Simulation summary

formula  method  remark  log10 k_uni (s⁻¹) in the high-pressure limit at 300 °C
gas-phase reaction GaH2(CF3) → GaH + CHF3  transition-state theory on PBE0-D3(BJ)  not checked against measurements  -7.8